La₂In₂TeSe₃ (space group Pm) by DFT-HSE06 → theoretical minimum direct energy gap 0.861 eV
ordered ZnS₀.₂₅Se₀.₇₅ (space group Cm), (001) plane strained biaxially by -1.5%, remaining dimensions unchanged by DFT-PBEsol → static dielectric constant ε0 9.6
CsRbHOCl (space group P1) by DFT-PBEsol → effective mass of electrons 0.41 m_e
Cs₂NaAlH₆ (space group Fm3̄m) by DFT-r2SCAN → average electronic part of the relative permittivity 3.419, directionally averaged long-wavelength refractive index 1.849, signed birefringence (nε − nω) 0.000
GaAl₃P₃Sb (space group Cm), uniaxial strain ε = -3% along [010] by PET-OMat-S (machine-learned potential) → mean atomic volume 22.7 Å^3/atom
LaAgAu₃In (space group R3m) by MACE-MPA-0 (machine-learned potential) (remark: doubtful: the cell and its end members may not have kept one structure) → energy of mixing ΔE_mix (reference states: LaAg₄In and LaAu₄In, both in space group F4̄3m) -19.78 meV atom⁻¹
Hg₂Zn₃S₄Se (space group R3m) by Stillinger-Weber (force field) → bulk modulus B0 81 GPa
CoAu5 (space group Cmmm) by DFT-HSE06 (remark: not the ground state) → magnetization M 0.34 μ_B/atom